DFT results

transition-state theory on ωB97M-V//r2SCAN+rVV10 run on amorphous HfO2 with 6.7 OH per nm², reaction [C7H7N]H* + Hf(NMe2)4 → [C7H7N]Hf(NMe2)3* + HNMe2 (Hf(NMe2)4 = tetrakis(dimethylamido)hafnium) at a full inhibitor layer of p-toluidine (bound by toluidine + OH* → C7H8N* + H2O; 4.2 per nm²), less one molecule per cell,, 1.19 nm² cell, gas at 10 Pa (remark: not checked against measurements; an unconfirmed saddle; one patch of a glass that a learned potential made; other bonds change too; with estimated vibrations) finished: Arrhenius activation energy of the reaction from the adsorbed state (250 °C) = 1.99 eV, log10 of the rate constant of the reaction from the adsorbed state in s⁻¹ (250 °C) = -10.1, log10 of the reverse rate constant in s⁻¹ (250 °C) = 7.7, log10 of the reaction probability per collision (250 °C) = -19.5